DFT results

Calculations on O4SiZn2 (Pbam) with DFT-PBEsol yield a bulk modulus of 185 GPa. Calculations on ordered Mg0.5Cd0.5Te0.5Se0.5 (I212121) with PET-OMat-S (machine-learned potential) yield a bulk modulus of 39 GPa. With PET-MAD-S 1.6 (machine-learned potential), we obtain for AsIn3P2 (I4/mmm) a bulk modulus of 72 GPa. With MACE-MPA-0 (machine-learned potential), we obtain for BiSb3Se2Te4 (Cm) a bulk modulus of 18 GPa. With PET-OMat-S (machine-learned potential), we obtain for Fe3Ti2V (P-3m1) a bulk modulus of 188 GPa. With PET-OMAD-S+D3(BJ) (machine-learned potential), we obtain for Bi2InSb3Te9 (Cm) a bulk modulus of 46 GPa. Calculations on ordered Ga0.4Al0.6As0.6Sb0.4 (Cm) with DFT-PBE yield a bulk modulus of 56 GPa. With MACE-MPA-0 (machine-learned potential), we obtain for Cd2MgZnSn4O12 (R3) a bulk modulus of 134 GPa. Calculations on In3MgNa8Pb4 (P-6m2) with PET-OMAD-S (machine-learned potential) yield a bulk modulus of 20 GPa. Calculations on ordered Cs0.75K0.25Cl (Pm-3m) with PET-MAD-S 1.6 (machine-learned potential) yield a bulk modulus of 15 GPa. Calculations on ordered Ga0.8Al0.2P0.2As0.8 (Imm2) with DFT-PBEsol yield a bulk modulus of 73 GPa. Calculations on ordered CdTe0.75Se0.25 (P-43m) with Stillinger-Weber (force field) yield a bulk modulus of 45 GPa. With SevenNet-l3i5 (machine-learned potential), we obtain for CrCuF4 (Cmmm) a bulk modulus of 53 GPa. Calculations on ordered Zn0.2Cd0.8S0.2Se0.4Te0.4 (Cm) with Stillinger-Weber (force field) yield a bulk modulus of 53 GPa. With MACE-MPA-0 (machine-learned potential), we obtain for MoN2Ti (P-6m2) a bulk modulus of 347 GPa. With DFT-PBE, we obtain for ordered Ga0.25Al0.75P0.25Sb0.5As0.25 (Pm) a bulk modulus of 58 GPa.